Crystal & Symmetry & System & Method & Result \\
\hline
La2Rh4AlGe3 & P-4m2 & - & N12 & electronic DOS in a window of about ±0.4 eV centered on the Fermi energy 0.672 states/eV per atom \\
(001) Sr8Ca surface & I4/mmm & slab thickness = 8.8 Å & BLYP & specific surface energy 0.4 J/m² \\
TaIr2 & P-1 & - & DFT-r2SCAN & cell volume per atom 15 A^3/atom \\
SnPb2TeO4Br2 & Amm2 & - & DFT-r2SCAN & electron effective mass m* 0.34 mₑ \\